crystal	symmetry	system	functional	remark	result
rhenium (Re)	#194	shear displacement of 1/3[1-100] across the (0001) slip plane	r²SCAN	not checked against measurements	unstable stacking-fault energy, relaxed only along the normal 662 mJ/m²; fractional slip displacement at the energy maximum, relaxed only along the plane normal 0.57; τ_max (relaxed only along the normal) 11.01 GPa; generalized stacking fault energy (GSFE) at the end of the slip path, relaxed only normal to the fault plane 202 mJ/m²
thermal ALD of CuAl2 on Al-terminated θ-CuAl2(001) from [CuI]3, then AlH(CH3)2	-	doses: 10 Pa for 2 s then 100 Pa for 10 s, with 5 s purges	a mean-field microkinetic model on RPBE//rev-vdW-DF2 (worse than guessing on published processes)	this model missed its lab check; growth from the precursor alone may be false; saturation is unsure, as dense layers rebuild the surface; unlimited, CVD-like growth from an endless supply of gas, off the film's composition; the amount may depend on the film's assumed reach	net Al deposition per ALD cycle at 100 °C 36 atoms/nm²; net Cu deposition per ALD cycle at 100 °C 34 atoms/nm²